DFT results

Mg and Si co-doped wurtzite AlN (8.33% and 8.33% of cation sites, respectively), (0001) film at +2% biaxial strain, one quasi-random Al40Mg4Si4N48 cell
functional: r²SCAN+rVV10
remark: this method missed its lab check
kt2 (electromechanical coupling): 12.2 %

wurtzite AlN with B on 4.17% of the cation sites and Y on 4.17% of the cation sites, stress-free, one quasi-random Al44B2Y2N48 cell
functional: DFT-PBEsol
remark: the same calculation in r2SCAN+rVV10 missed its lab check
kt2 (electromechanical coupling): 7.8 %

wurtzite Al₀.₈₃Sc₀.₁₇N with 16.7% Gd on the cation sublattice, stress-free, one quasi-random Al32Sc8Gd8N48 cell
functional: DFT (LDA)
remark: the same calculation in r2SCAN+rVV10 missed its lab check
kt2 (electromechanical coupling): 16.8 %

wurtzite Al₀.₆₇Sc₀.₃₃N with 33.3% Ga on the cation sublattice, stress-free, one quasi-random Sc16Al16Ga16N48 cell
functional: DFT (LDA)
remark: the same calculation in r2SCAN+rVV10 missed its lab check
kt2 (electromechanical coupling): 16.7 %

Zn and Hf co-doped wurtzite AlN (16.7% and 16.7% of cation sites, respectively), (0001) film at -3% biaxial strain, one quasi-random Al32Zn8Hf8N48 cell
functional: DFT-PBEsol
remark: the same calculation in r2SCAN+rVV10 missed its lab check
kt2 (electromechanical coupling): 5.8 %

wurtzite-structure ZnO, stress-free
functional: DFT-PBEsol
remark: not checked against measurements
kt2 (electromechanical coupling): 6.9 %

Mg and Hf co-doped wurtzite Al₀.₇₅Sc₀.₂₅N (4.17% and 4.17% of cation sites, respectively), stress-free, one quasi-random Al32Sc12Hf2Mg2N48 cell
functional: DFT (LDA)
remark: the same calculation in r2SCAN+rVV10 missed its lab check
kt2 (electromechanical coupling): 23.0 %

wurtzite GaN with 33.3% Gd on the cation sublattice, stress-free, one quasi-random Ga32Gd16N48 cell
functional: DFT-PBEsol
remark: not checked against measurements
kt2 (electromechanical coupling): 8.2 %

Ca and Ta co-doped wurtzite GaN (33.3% and 16.7% of cation sites, respectively), stress-free, one quasi-random Ga24Ca16Ta8N48 cell
functional: DFT-HSE06
remark: not checked against measurements; functionals disagree widely
kt2 (electromechanical coupling): 0.2 %

wurtzite AlN with Zn on 16.7% of the cation sites and Zr on 16.7% of the cation sites, (0001) film at -2% biaxial strain, one quasi-random Al32Zn8Zr8N48 cell
functional: DFT-r2SCAN
remark: the same calculation in r2SCAN+rVV10 missed its lab check
kt2 (electromechanical coupling): 6.1 %

wurtzite AlN:Zr with 6.25% cation-site substitution and 2.08% of cation sites vacant for charge compensation, (0001) film at 0% biaxial strain, one quasi-random Al44Zr3N48 cell
functional: DFT-PBEsol
remark: the same calculation in r2SCAN+rVV10 missed its lab check
kt2 (electromechanical coupling): 13.0 %

wurtzite GaN with 41.7% Sc on the cation sublattice, stress-free, one quasi-random Ga28Sc20N48 cell
functional: r²SCAN+rVV10
remark: not checked against measurements
kt2 (electromechanical coupling): 13.9 %